Compound & Case & Functional & d(H_ads–Ru_surf), shortest [Å] \\
\hline
adsorbed H atom on O-precovered Ru(10$\bar{1}$5), O precoverage 3.0 × 10¹⁴ cm⁻² & periodic surface cell of 1.35 square nanometres & rev-vdW-DF2 & 1.80 \\